HSE predicts that zinc metaarsenite [P4_2/mbc, #135] has a theoretical E_g (direct) of 4.26 eV and a theoretical band gap in the presence of spin-orbit coupling of 4.18 eV.